Relaxed structures from a DFT study of Al on La's site next to Hf on La's site in La2O3 (P-3m1)

They can include metastable forms, forms that only their symmetry keeps from distorting, and reference structures, such as a clean host or a free molecule. Many lattices were held, and may come from another functional. Learned potentials proposed many of the starting structures, and made any amorphous part.

A supercell with the defect (1 Al, 1 Hf, 46 La and 72 O atoms, charge -1), relaxed in r2SCAN:
120
Lattice="0 13.6321 0 11.8057 -6.816 0 0 -6.816 -12.254" pbc="T T T"
O 5.951 -10.243 -12.24
O 4.2 -6.969 -12.16
O 7.808 -6.808 -12.245
O 9.786 -3.423 -12.244
O 1.968 -3.096 -12.156
O 11.537 -0.153 -12.159
O 0.008 0.021 -12.207
O 3.925 0.015 -12.212
O 7.928 0.007 -12.246
La 5.91 -7.952 -10.755
La 9.883 -7.947 -10.757
La 11.783 -4.536 -10.77
La 1.966 -1.097 -10.753
La 5.854 -1.131 -10.756
La 9.827 -1.137 -10.753
La 3.954 2.282 -10.772
La 1.966 5.692 -10.812
La 7.823 -4.581 -10.743
La 0.033 -4.525 -10.72
La 3.9 -4.523 -10.721
La 7.911 2.235 -10.743
O 7.941 -9.135 -10.144
O 1.967 -5.701 -10.062
O 9.799 -5.681 -10.118
O 7.795 -2.318 -10.143
O 5.936 1.134 -10.117
O 1.967 1.213 -10.094
O 0.01 4.536 -10.086
O 3.921 4.538 -10.086
O 11.788 -9.09 -10.017
O 5.836 -5.642 -9.998
O 3.948 -2.273 -10.013
O 9.899 1.174 -9.999
O 5.932 -7.955 -8.286
O 9.801 -7.954 -8.339
O 7.802 -4.532 -8.284
O 11.794 -4.545 -8.332
O 1.964 -1.086 -8.289
O 5.934 -1.138 -8.335
O 9.805 -1.14 -8.285
O 3.944 2.274 -8.334
O 7.934 2.284 -8.283
O 1.964 5.653 -8.328
O 0.079 -4.505 -8.129
O 3.853 -4.505 -8.128
La 9.808 -5.674 -7.668
La 7.853 -2.28 -7.658
La 11.781 -2.286 -7.673
La 5.929 1.142 -7.667
La 1.968 1.152 -7.659
La 3.953 4.532 -7.675
La 7.884 4.536 -7.659
La 11.789 -8.981 -7.576
La 5.854 -5.677 -7.592
La 3.944 -2.166 -7.574
La 9.884 1.14 -7.592
La 1.967 7.837 -7.612
O 11.514 -6.707 -6.271
O 4.215 0.115 -6.275
O 7.861 -6.796 -6.075
O 9.858 -3.444 -6.131
O 7.879 0.02 -6.075
O 1.967 3.314 -6.126
O 5.878 3.375 -6.13
O 9.85 3.493 -6.05
O 0.012 6.685 -6.149
O 3.916 6.687 -6.149
O 5.888 -3.325 -6.048
O 1.964 -2.933 -5.783
La 11.804 -4.65 -4.756
La 3.931 2.17 -4.756
La 9.759 -7.902 -4.633
La 7.87 -4.547 -4.582
La 9.896 -1.158 -4.583
La 5.976 -1.086 -4.633
La 7.868 2.269 -4.582
La 1.966 5.633 -4.627
La 5.842 5.656 -4.583
La 3.903 -4.416 -4.52
La 0.031 9.217 -4.519
Hf 1.964 -1.512 -4.289
O 1.964 0.704 -4.256
O 1.966 7.926 -4.076
O 0.013 -2.019 -3.982
O 3.917 -2.019 -3.986
O 9.866 1.138 -3.956
O 5.871 7.953 -3.957
O 9.875 -5.624 -3.902
O 7.926 -2.28 -3.937
O 5.862 1.191 -3.905
O 0.015 4.417 -3.938
O 3.916 4.418 -3.937
O 7.811 4.534 -3.937
Al 1.965 1.039 -2.452
O 0.46 1.976 -2.264
O 3.47 1.976 -2.266
O 5.938 -1.162 -2.203
O 1.965 5.731 -2.219
O 9.8 5.655 -2.202
O 7.911 -4.564 -2.14
O 9.897 -1.181 -2.117
O 1.966 -0.7 -2.095
O 7.824 2.25 -2.139
O 11.716 2.294 -2.145
O 5.843 5.634 -2.119
O 4.022 9.111 -2.147
La 1.967 8.058 -1.584
La 9.969 -5.726 -1.495
La 7.866 -2.29 -1.51
La 3.863 -2.194 -1.517
La 5.767 1.089 -1.497
La 9.804 1.12 -1.493
La 0.097 4.429 -1.53
La 3.836 4.431 -1.528
La 7.874 4.526 -1.509
La 5.933 7.935 -1.494
La 0.066 11.436 -1.515
O 10.084 -3.55 -0.087
O 5.652 3.266 -0.084
O 1.967 10.327 -0.046

A supercell with the defect (1 Hf, 47 La and 72 O atoms, charge +1), relaxed in r2SCAN:
120
Lattice="0 13.6321 0 11.8057 -6.816 0 0 -6.816 -12.254" pbc="T T T"
O 7.931 -6.86 -12.178
O 9.839 -3.455 -12.213
O 7.81 -0.044 -12.179
O 0.048 0.095 -12.212
O 3.888 0.093 -12.21
O 5.904 3.359 -12.211
La 9.889 -7.95 -10.786
La 7.864 -4.644 -10.764
La 5.854 -1.134 -10.785
La 7.879 2.173 -10.765
La 6.016 -8.03 -10.744
La 0.038 -4.543 -10.708
La 3.898 -4.543 -10.709
La 11.757 -4.493 -10.738
La 9.727 -1.215 -10.742
La 1.969 -0.95 -10.707
La 3.986 2.324 -10.737
La 1.969 5.778 -10.731
O 7.936 -9.177 -10.164
O 7.806 -2.363 -10.165
O 5.856 -5.751 -10.142
O 9.854 -5.692 -10.078
O 0.088 -2.244 -10.129
O 3.846 -2.245 -10.127
O 11.788 -2.202 -10.138
O 5.888 1.122 -10.078
O 9.883 1.064 -10.14
O 1.969 1.279 -10.089
O 3.954 4.615 -10.141
O 1.967 -5.612 -9.927
O 9.813 -7.996 -8.399
O 5.927 -1.181 -8.398
O 5.978 -7.992 -8.33
O 7.834 -4.603 -8.324
O 9.763 -1.179 -8.329
O 7.906 2.214 -8.324
O 1.968 5.754 -8.328
O 11.762 -11.339 -8.228
O 3.977 -4.524 -8.228
O 11.783 -4.506 -8.229
O 1.967 -1.006 -8.238
O 3.962 2.31 -8.229
La 0.022 4.614 -7.656
La 3.915 4.614 -7.657
La 11.792 -9.041 -7.649
La 5.897 -5.729 -7.644
La 9.818 -5.742 -7.637
La 7.831 -2.34 -7.648
La 3.946 -2.225 -7.648
La 5.925 1.073 -7.637
La 9.843 1.085 -7.644
La 1.969 1.248 -7.584
La 7.907 4.477 -7.648
La 1.967 8.005 -7.582
O 11.488 -6.962 -6.185
O 4.252 -0.148 -6.186
O 1.97 3.727 -6.235
O 7.899 -6.856 -6.081
O 5.952 -3.369 -6.069
O 9.767 -3.423 -6.053
O 1.966 -3.337 -6.12
O 7.843 -0.039 -6.083
O 11.752 -0.043 -6.131
O 5.975 3.397 -6.053
O 9.789 3.448 -6.069
O 3.988 6.773 -6.131
O 1.967 1.15 -5.02
La 11.772 -4.545 -4.721
La 1.968 -1.133 -4.71
La 3.968 2.273 -4.721
La 9.827 -7.95 -4.595
La 3.954 -4.522 -4.606
La 7.881 -4.534 -4.576
La 5.915 -1.135 -4.595
La 9.826 -1.149 -4.588
La 7.86 2.282 -4.576
La 11.787 2.295 -4.607
La 1.968 5.66 -4.622
La 5.918 5.667 -4.588
O 1.967 7.957 -3.988
O 9.868 -5.654 -3.889
O 3.897 -2.253 -3.918
O 7.871 -2.273 -3.855
O 11.798 -2.319 -3.933
O 9.839 1.136 -3.929
O 5.873 1.162 -3.89
O 3.943 4.497 -3.932
O 7.87 4.542 -3.853
O 5.901 7.952 -3.93
O 0.039 11.381 -3.917
O 1.968 -0.721 -2.309
O 0.353 2.073 -2.328
O 3.581 2.073 -2.328
O 0.01 9.134 -2.175
O 3.925 9.134 -2.174
O 7.912 -4.569 -2.096
O 9.89 -1.16 -2.113
O 7.828 2.246 -2.096
O 1.968 5.65 -2.11
O 5.853 5.655 -2.113
O 5.868 -1.117 -2.025
O 9.873 5.7 -2.026
La 0.037 4.43 -1.553
La 3.902 4.431 -1.553
La 9.959 -5.642 -1.53
La 7.883 -2.277 -1.475
La 3.846 -2.21 -1.542
La 9.856 1.144 -1.5
La 5.782 1.175 -1.531
La 7.861 4.539 -1.475
La 1.968 7.962 -1.522
La 5.885 7.958 -1.499
La 0.089 11.422 -1.542
Hf 1.967 1.152 -1.323
O 1.967 10.423 -0.156
O 10.048 -3.505 -0.123
O 0.404 0.262 -0.114
O 3.529 0.262 -0.113
O 1.967 2.973 -0.147
O 5.692 3.312 -0.124
